First-principles data

formula; space group; method; optical reflectivity R at 450 nm [%]; optical reflectivity R at 550 nm [%]; optical reflectivity R at 633 nm [%]; optical reflectivity R at 650 nm [%]
orthorhombic La2Pd4Ga5; No. 69; r2SCAN; 45; 52; 54; 54
Ti4ZnSnN2; P-6m2; r2SCAN; 49; 53; 54; 54
YIr2Ga2; I4/mmm; r2SCAN; 51; 57; 56; 56
Sc3Mg3PtAu2; P-62m; r2SCAN; 51; 51; 61; 63
cubic Pd2NiAl; No. 225; r2SCAN; 54; 50; 45; 45
tetragonal CaCuGa5; No. 123; r2SCAN; 75; 76; 74; 73
tetragonal HfZrAgAu; No. 99; r2SCAN; 60; 55; 50; 50
rhombohedral Ag2GaAl4; No. 166; r2SCAN; 79; 77; 80; 81
orthorhombic NdNi2In; No. 51; r2SCAN; 54; 55; 54; 55
tetragonal BaIn2As; No. 99; r2SCAN+rVV10; 55; 47; 46; 46
Sr2Pt4Ge3Bi; P-4m2; r2SCAN; 46; 55; 58; 59
tetragonal Y2Ni4InSn3; No. 115; r2SCAN; 38; 42; 50; 52
trigonal Hf3InCN; No. 164; r2SCAN; 48; 53; 53; 53
tetragonal La12AgAl3; No. 123; r2SCAN; 68; 72; 70; 70
orthorhombic Y4RuTe3; No. 65; r2SCAN+rVV10; 31; 42; 37; 36
tetragonal SrPd8Cu4; No. 139; r2SCAN; 51; 54; 56; 57
hexagonal AgTaS2; No. 194; r2SCAN; 23; 42; 38; 37
orthorhombic MoPt2Ge2Si; No. 26; r2SCAN; 46; 45; 47; 48
monoclinic Ta5Nb4Pd2; No. 12; r2SCAN; 57; 62; 65; 65
orthorhombic Ca6Si5N2; No. 59; r2SCAN; 34; 35; 33; 33
Au2CuAl; P4/mmm; r2SCAN; 56; 56; 63; 66
Sr2PdPt3Ge4; P-4m2; r2SCAN; 46; 62; 69; 70
TiTa2Rh; P4mm; r2SCAN; 47; 56; 64; 64
tetragonal ordered Zr0.5Ti0.5Zn; No. 123; r2SCAN; 53; 54; 57; 57
hexagonal AuHf3N2; No. 194; r2SCAN; 47; 58; 62; 64
tetragonal CrRuPt2; No. 123; r2SCAN; 68; 64; 62; 63
orthorhombic Rh5Al2As; No. 55; r2SCAN; 58; 58; 58; 57
Ti3C2O; C2/m; r2SCAN; 34; 27; 33; 37
cubic CaPd3S4; No. 223; r2SCAN; 41; 40; 46; 45
tetragonal HfZr2Pt; No. 123; r2SCAN; 52; 64; 65; 65
SrAg5Al7; Imm2; r2SCAN; 67; 66; 66; 66
CaLaGe3; Cmcm; r2SCAN; 44; 44; 47; 49